Calculated properties

AlInGa6As8 [Pm]
functional: DFT-PBE
mean distance from In to its 4 nearest neighbours: 2.619 Å
mean distance from Al to its 4 nearest neighbours: 2.477 Å

Al5InP3As3 [P1]
functional: DFT-PBE
mean distance from In to its 4 nearest neighbours: 2.590 Å